Simulation summary

Calculations on the reaction Si3H8 → SiH2(SiH3)* + SiH3* (opening one of the surface's Si-O bonds) on dehydrated surface of amorphous SiO₂ bearing strained, exposed Si centers and 1.4 free OH groups per square nanometer (supercell area of 1.45 nm²) with ωB97M-V//r2SCAN+rVV10 (remark: r2SCAN+rVV10 missed its lab check on barriers; one patch of a glass that a learned potential made; the slab has a lower form) yield an activation barrier (from the adsorbed state) of 1.24 eV and a transition-state energy (relative to the separated reactants) of 0.57 eV.